Computed values

Q: What does DFT-r2SCAN give for the (110) facet of hafnium titanium oxide (Hf2TiO6) (P4_2/mnm, tetragonal)?
A: The ionization potential (IP) is 7.75 eV.

Task: estimate the DFT-r2SCAN result for the (211) facet of calcium copper oxide (CaCu2O4) (I4_1/a, tetragonal).
Answer: ionization potential (IP) 5.61 eV